* rearranged form of bare C54-TiSi2(001), after adsorbing 3.8 S per nm², reaction 1/2 S2(g) → S(surface), 1.57 nm² cell: rev-vdW-DF2//r2SCAN+rVV10 (remark: not checked against measurements; a rebuilt layer, which a real surface needn't reach) average reaction energy from zero to this coverage -2.75 eV, interval-averaged reaction energy (coverage from 0.6/nm² to the current coverage) -2.73 eV